amorphous mixed oxide of indium, gallium and zinc in the atomic proportions 3:1:1, O atom (neighbours In at 2.07 Å (which has 5 O), In at 2.11 Å (5 O), In at 2.12 Å (5 O)), defect-free, melt-quenched sample 2 by LAK ΔSCF on r2SCAN geometries (remark: not checked against measurements; a learned potential made the glass) => core-electron binding energy shift ΔCEBE of O 1s from the O mean in the defect-free film -0.42 eV
amorphous In2O3, O atom (neighbours In at 2.07 Å (which has 5 O), In at 2.23 Å (5 O), In at 2.23 Å (5 O), In at 2.45 Å (6 O); 2.59 Å from the defect) at interstitial H (charge -1; as H on metal; nearest metals In at 1.8 Å, In at 1.9 Å, In at 2.8 Å, In at 2.9 Å and In at 3.5 Å) by HSE06 ΔSCF on r2SCAN geometries (remark: not checked against measurements; a learned potential made the glass; usually not the lowest form at this charge; without the cell's charged background, about 0.2 eV higher per unit of positive charge) => core-electron binding energy shift ΔCEBE of O 1s from the O mean in the defect-free film -0.40 eV
α-cristobalite SiO2(101) with 2.4 OSiMe3 and 2.4 OH per nm², O atom (in O2; bonded to O, and to C of the surface; accepting an H bond from O) of reacted O2 (turned into CH3O2 (with CH3 from the slab, on Si)), coverage 0.61 per nm² by HSE06 ΔSCF on r2SCAN+rVV10 geometries (remark: not checked against measurements; one of several forms of this termination; other products may be lower; less sure, as electrons probably drifted into a level that the hole pulls down) => O 1s BE shift from O with 2 bonded H neighbors in H2O vapor -0.82 eV
amorphous InGaZnO4 (a-InGaZnO4), O atom (of a hydroxyl; neighbours Ga at 1.90 Å (which has 4 O), In at 2.17 Å (5 O); H at 0.981 Å; 0.98 Å from the defect) at interstitial H (charge +1; as a hydroxyl; nearest metals Ga at 2.5 Å, Ga at 2.6 Å, In at 2.6 Å, Ga at 2.9 Å and Zn at 3.1 Å) by r2SCAN ΔSCF (remark: a learned potential made the glass; without the cell's charged background, about 0.2 eV higher per unit of positive charge) => core-electron binding energy shift ΔCEBE of O 1s from the O mean in the defect-free film 1.80 eV
a-HfO2-coated a-SiO2, O atom (bonded to 3 Hf at 2.04 to 2.09 Å; 2.2 Å from the defect's centre; 5.2 Å into the amorphous HfO2 from the interface) at an O vacancy (charge +1; spin moment 1 μB; 5.5 Å into the amorphous HfO2 from the interface) in a stack by HSE06 ΔSCF (remark: atoms' shifts narrowly missed their lab check; one small model of the interface; the mean of any spin-split line) => O 1s BE shift vs. the same atom without the defect 0.36 eV
bare AlN(10-10), O atom (in C3H7O; bonded to C, and to Al of the surface) of reacted iPrOH (split into C3H7O (on Al) and H (on N)), coverage 1.08 per nm² by r2SCAN ΔSCF on r2SCAN+rVV10 geometries (remark: not checked against measurements; other products may be lower) => core-level O 1s binding-energy shift (relative to O bonded to H and C in gaseous iPrOH) -3.07 eV, initial-state part of the O 1s shift (relative to O bonded to H and C in gaseous iPrOH) -1.02 eV, final-state (screening) part of the O 1s shift (relative to O bonded to H and C in gaseous iPrOH) -2.05 eV
Si(100)-(2×1), with one OH and one H on each dimer, and every OH on the same side of the row, O atom (in CH2O2; bonded to C, and to Si of the surface) of reacted HCOOH (inserted into a surface Si-Si bond), coverage 0.85 per nm² by r2SCAN ΔSCF on r2SCAN+rVV10 geometries (remark: not checked against measurements; other products may be lower) => O 1s XPS chemical shift referenced to the O atom bonded to C in the free HCOOH molecule -2.62 eV, initial-state contribution to the O 1s core-level shift relative to O bonded to C in gas-phase HCOOH 0.20 eV, electronic relaxation part of the oxygen 1s XPS shift, referenced to O attached to C in HCOOH vapour -2.82 eV
amorphous mixed oxide of indium, gallium and zinc in the atomic proportions 2:1:1, O atom (of a hydroxyl; neighbours Ga at 1.95 Å (which has 5 O), Ga at 1.99 Å (6 O), Zn at 2.38 Å (5 O); H at 0.973 Å; 0.97 Å from the defect) at an O vacancy holding two H (charge +2; as one H on metal and a hydroxyl; the missing O was bonded to 4 In; nearest metals In at 2.0 Å, In at 2.3 Å, In at 2.4 Å, In at 2.7 Å and In at 3.6 Å) by LAK ΔSCF on r2SCAN geometries (remark: a learned potential made the glass; without the cell's charged background, about 0.2 eV higher per unit of positive charge) => core-electron binding energy shift ΔCEBE of O 1s from the O mean in the defect-free film 2.27 eV
amorphous mixed oxide of indium, gallium and zinc in the atomic proportions 1:2:1, O atom (neighbours Zn at 1.91 Å (which has 4 O), Zn at 1.92 Å (4 O), In at 2.19 Å (4 O), Zn at 2.25 Å (4 O); 2.25 Å from the defect) at an O vacancy holding one H (charge +1; as H on metal; the missing O was bonded to 1 In, 1 Ga and 1 Zn; nearest metals Ga at 1.8 Å, In at 2.1 Å, Zn at 2.5 Å, Ga at 2.8 Å and Zn at 3.4 Å) by LAK ΔSCF on r2SCAN geometries (remark: not checked against measurements; a learned potential made the glass; without the cell's charged background, about 0.2 eV higher per unit of positive charge) => core-electron binding energy shift ΔCEBE of O 1s from the O mean in the defect-free film -0.14 eV
a-Al2O3-coated a-InGa3Zn2O8, O atom (bonded to 1 H at 0.96 Å, 1 Ga at 1.85 Å and 1 Zn at 2.16 Å; bonded to the added H; 0.8 Å into the amorphous InGa3Zn2O8 from the interface) at interstitial H (charge +1; 0.7 Å into the amorphous InGa3Zn2O8 from the interface) in a stack by PBEsol ΔSCF on HSE06 geometries (remark: atoms' shifts narrowly missed their lab check; one small model of the interface; includes a wider rearrangement of the stack) => O 1s BE shift vs. the same atom without the defect 1.37 eV, O 1s binding-energy shift excluding final-state screening, vs. the same atom with no defect 0.62 eV, O 1s chemical shift due to final-state effects, relative to the same atom in the defect-free system 0.75 eV
Si(110) with an overlayer of SiO2 (model 2), O atom (bonded to 2 Si at 1.62 to 1.65 Å with an angle of 150°; 3.5 Å from the defect's centre; 0.1 Å into the amorphous SiO2 from the interface) at a Si dangling bond (backed by three Si, a centre of the Pb family) (charge 0; spin moment 1 μB; 1.2 Å into the Si from the interface) in a stack by r2SCAN ΔSCF on HSE06 geometries (remark: atoms' shifts narrowly missed their lab check; one small model of the interface; the mean of any spin-split line) => ΔBE(O 1s) vs. the interior mean of defect-free amorphous SiO2 -1.00 eV
uncovered (0001) face of ruthenium, O atom (in CH2O; bonded to C, and to 2 Ru of the surface) of the adsorbed product of the step OMe* → H2C=O* + H* (earlier: OMe is adsorbed alone), at a coverage of 0.99/nm² by RPBE ΔSCF on r2SCAN+rVV10 geometries (remark: not checked against measurements; the product may have lower forms) => core-level O 1s binding-energy shift (relative to O bonded to H and C in gaseous MeOH, after adding the adsorbate-free surface's work function) -3.52 eV
Si(001)–Si4O5N2 interface, O atom (bonded to 2 Si at 1.61 to 1.62 Å with an angle of 148°; 3.0 Å from the defect's centre; 2.6 Å into the amorphous Si4O5N2 from the interface) at an N dangling bond (backed by two Si) with S in place of the N (charge 0; 4.8 Å into the amorphous Si4O5N2 from the interface) in a stack by HSE06 ΔSCF (remark: atoms' shifts narrowly missed their lab check; one small model of the interface) => O 1s BE shift vs. the same atom without the defect 0.06 eV
amorphous In-Ga-Zn oxide (In:Ga:Zn = 1:1:2), O atom (neighbours Ga at 1.88 Å (which has 5 O), In at 2.04 Å (5 O), In at 2.18 Å (4 O); 3.87 Å from the defect) at an O vacancy holding one H (charge -1; as H on metal; the missing O was bonded to 1 In, 1 Ga and 2 Zn; nearest metals In at 1.7 Å, In at 2.1 Å, Zn at 2.2 Å, Ga at 2.7 Å and Zn at 3.2 Å) by LAK ΔSCF on r2SCAN geometries (remark: not checked against measurements; a learned potential made the glass; metals trap two of the electrons, and in HSE06 such forms are almost never as stable as charge +1; includes a lasting rearrangement of the glass; without the cell's charged background, about 0.2 eV higher per unit of positive charge) => core-electron binding energy shift ΔCEBE of O 1s from the O mean in the defect-free film -0.45 eV
hydroxylated m-HfO2(-111) with terminal and bridging OH coverages of 2.3 and 2.3 nm⁻², O atom (bonded to C and Si, and to Hf of the surface; one of 2 alike) of intact adsorbed Si(OEt)4, at a coverage of 0.76/nm² by r2SCAN ΔSCF on r2SCAN+rVV10 geometries (remark: not checked against measurements) => O 1s core-level shift (CLS) referenced to O bonded to C and Si in gas-phase tetraethoxysilane -0.81 eV, initial-state part of the O 1s shift (relative to O bonded to C and Si in gaseous Si(OEt)4) 0.71 eV, final-state (screening) part of the O 1s shift (relative to O bonded to C and Si in gaseous Si(OEt)4) -1.52 eV
bare α-Al2O3(0001), O atom (bonded to H and C; donating an H bond to O) of intact adsorbed hexafluoroacetylacetone (enol), coverage 0.73 per nm² by HSE06 ΔSCF on r2SCAN+rVV10 geometries (remark: not checked against measurements; at best metastable, as a reacted form is lower; a bond of the surface opens) => core-level O 1s binding-energy shift (relative to O bonded to H and C in gaseous Hhfac) -1.73 eV
Ge(001) with an overlayer of GeO2 (model 2), O atom (bonded to 3 Ge at 1.85 to 1.95 Å; 1.9 Å from the defect's centre; 1.0 Å into the Ge from the interface) at a Ge dangling bond (backed by two O and one Ge) (charge +1; 0.2 Å into the amorphous GeO2 from the interface) in a stack by PBEsol ΔSCF on HSE06 geometries (remark: atoms' shifts narrowly missed their lab check; one small model of the interface) => O 1s BE shift vs. the same atom without the defect 1.37 eV, O 1s binding-energy shift excluding final-state screening, vs. the same atom with no defect 1.54 eV, O 1s chemical shift due to final-state effects, relative to the same atom in the defect-free system -0.17 eV
amorphous mixed oxide of indium, gallium and zinc in the atomic proportions 3:1:2, hydroxyl's O at interstitial H (charge +1) by LAK ΔSCF on r2SCAN geometries (remark: a learned potential made the glass; without the cell's charged background, about 0.2 eV higher per unit of positive charge; some sites aren't minima in HSE06; some sites include a lasting rearrangement of the glass) => average O 1s binding energy shift of 22 sites with respect to the O average in the defect-free film 1.64 eV, O 1s chemical shift with respect to the average O 1s binding energy in the defect-free film, lowest of 22 sites 0.85 eV, E_b(O 1s, highest of 22 sites) − E_b(O 1s, defect-free film mean) 2.21 eV, mean O 1s binding energy of the 3 sites bound to 2 In minus that of all O atoms in the defect-free film 1.60 eV, mean O 1s binding-energy shift of the 7 sites coordinated by 2 In and 1 Zn, referenced to the mean for O in the defect-free film 1.65 eV, mean O 1s binding energy of the 5 sites bound to 3 In minus that of all O atoms in the defect-free film 1.71 eV
amorphous mixed oxide of indium, gallium and zinc in the atomic proportions 1:3:2, O atom (of a hydroxyl; neighbours Ga at 1.83 Å (which has 4 O), Zn at 2.19 Å (3 O); H at 0.979 Å; 0.98 Å from the defect) at interstitial H (charge -1; as a hydroxyl; nearest metals Ga at 2.3 Å, Zn at 2.5 Å, Ga at 2.8 Å, Zn at 2.8 Å and Ga at 2.9 Å) by r2SCAN ΔSCF (remark: a learned potential made the glass; metals trap two of the electrons, and in HSE06 such forms are almost never as stable as charge +1; without the cell's charged background, about 0.2 eV higher per unit of positive charge) => core-electron binding energy shift ΔCEBE of O 1s from the O mean in the defect-free film 1.25 eV
SiO2 layer on the 4H-SiC(11-20) surface, O atom (bonded to 3 Si at 1.81 to 1.85 Å; 4.5 Å from the defect's centre; 0.5 Å into the amorphous SiO2 from the interface) at an O vacancy (charge +1; spin moment 1 μB; 0.6 Å into the amorphous SiO2 from the interface) in a stack by r2SCAN ΔSCF on HSE06 geometries (remark: atoms' shifts narrowly missed their lab check; one small model of the interface; the mean of any spin-split line) => ΔBE(O 1s) vs. the interior mean of defect-free amorphous SiO2 1.67 eV
indium gallium oxide (amorphous, 1 In per 1 Ga), O atom (neighbours Ga at 1.87 Å (which has 4 O), In at 2.04 Å (4 O), In at 2.20 Å (4 O); 2.53 Å from the defect) at an O vacancy (charge 0; the missing O was bonded to 3 In; nearest metals In at 1.8 Å, In at 2.0 Å, In at 2.0 Å, Ga at 3.2 Å and In at 3.6 Å) by HSE06 ΔSCF on r2SCAN geometries (remark: not checked against measurements; a learned potential made the glass) => core-electron binding energy shift ΔCEBE of O 1s from the O mean in the defect-free film -0.30 eV
hydroxylated monoclinic ZrO2(-111), with 4.5 bridging OH per nm², O atom (in C5HF6O2; bonded to C, and to Zr of the surface; one of 2 alike) of reacted hexafluoroacetylacetone (enol) (split into C5HF6O2 (on Zr) and H (on O)), coverage 0.75 per nm² by HSE06 ΔSCF on r2SCAN+rVV10 geometries (remark: not checked against measurements; other products may be lower; less sure, as electrons probably drifted into a level that the hole pulls down) => core-level O 1s binding-energy shift (relative to O bonded to C in gaseous Hhfac) -1.94 eV
uncovered (111) face of copper, O atom (in OH; bonded to H, and to 2 Cu of the surface) of reacted H2O2 (split into 2 × OH (on Cu)), at a coverage of 1.14/nm² by PBEsol ΔSCF on r2SCAN+rVV10 geometries (remark: not checked against measurements; other products may be lower) => ΔE_B(O 1s) relative to H2O2(g) (O bound to H and O) after adding Φ of the adsorbate-free surface -5.39 eV
Al2O3/Al0.25Ga0.75N(0001) stack, O atom (bonded to 3 Al at 1.85 to 1.90 Å; 2.4 Å from the defect's centre; 1.3 Å into the amorphous Al2O3 from the interface at the N face (000-1) of Al0.25Ga0.75N) at an O vacancy (charge +1; spin moment 1 μB; 3.2 Å into the amorphous Al2O3 from the interface at the N face (000-1) of Al0.25Ga0.75N) in a stack by HSE06 ΔSCF (remark: atoms' shifts narrowly missed their lab check; one small model of the interface; the glass has partly ordered; the mean of any spin-split line) => O 1s BE shift vs. the same atom without the defect 0.58 eV